Simulation summary

Task: estimate the RPBE on rescaled r²SCAN geometries result for the bound C–vacancy pair, with the vacancy on the Al site, in cubic CoAl (space group Pm-3m) (C coordinated by 4 Co and 1 Al, vacancy formation energy included, C from CH4 releasing H2, removed Al referenced to elemental Al) (remark: not checked against measurements; run without spin, though r2SCAN would give the crystal moments).
Answer: solution energy (without zero-point energy) 5.48 eV and solution energy (with zero-point energy from r2SCAN) 4.93 eV